Calculated properties

r2SCAN+rVV10 gives Ga₃AlN₄ (space group No. 160) (uniaxial [112̄0] strain of +1.6%) a volume of 11 Å³ per atom. GFN1-xTB (tight binding) gives Mo2WSe6 (space group Cm) (at 1.5 GPa) (remark: doubtful: it relaxed to a cell whose proportions differ from the given one's by over 8%) a volume of 19 Å³ per atom. MS0 gives Hg2Mg2STe2Se (space group Amm2) a volume of 30 Å³ per atom. HSE06 gives Nb₃Ag₂ (space group No. 69) a volume of 18 Å³ per atom. r²SCAN predicts that HfCuGe (space group P63/mmc) has a volume of 16 Å³ per atom. mBEEF predicts that LiTaOsSi (space group No. 216) has a volume of 13 Å³ per atom. rMS-RPBEl gives NbTi₄Mo (space group No. 156) a volume of 17 Å³ per atom. r2SCAN+D3(BJ) predicts that hafnium triselenide (space group No. 11) (uniaxial [010] strain of -1.5%) has a volume of 23 Å³ per atom.